DFT results

| Crystal | Symmetry | System | Method | Result |
|---|---|---|---|---|
| Ac2SiBr2 | P-3m1 | - | HSE06+D3(BJ) | calculated VBM–CBM gap 0.87 eV |
| Sn3ZrS4Se4 | C2/m | Sb replacing S (next to 3 Sn), substitution level 1/8 | hybrid DFT (HSE06) | calculated occupied-unoccupied gap 0.000 eV |